The reaction C6H13S* + H2O → HexSH + OH* at a full inhibitor layer of hexanethiol (bound by HexSH → C6H13S* + ½ H2; 5.7 per nm²) on bare Ru(0001) (1.57 nm² cell) was studied in rev-vdW-DF2//r2SCAN+rVV10 (remark: r2SCAN+rVV10 missed its lab check on layers' densities and losses), where its adsorbed-product state energy with respect to the isolated reactants equals 0.88 eV, its overall reaction energy, separated reactants to separated products equals 2.48 eV, its reaction energy from the separated reactants to the separated products, with the surface annealed equals 2.21 eV and its desorption energy of the gaseous by-product equals 1.60 eV.
the decomposition of surface-bound NHN to surface-bound NH and nitrogen adatom on Mo(110) was studied in optB88-vdW//rev-vdW-DF2 (remark: not checked against measurements), where its reaction energy at infinite separation of the adsorbed species equals -2.20 eV.